Calculated properties

r2SCAN predicts that a Ga dangling bond (backed by three N) near the interface of SiO2 on the polar faces of Al0.25Ga0.75N (0.6 Å into the Al0.25Ga0.75N from interface 1, the metal face, (0001), of Al0.25Ga0.75N against SiO2, total charge 0, reaction: Ga• + H2O → Ga-OH + H) (remark: one path at one site in one model; the released atom ends up bonded, not free; the products have a lower arrangement; not checked against measurements) has an energy of reaction (final minus initial state) of 1.58 eV.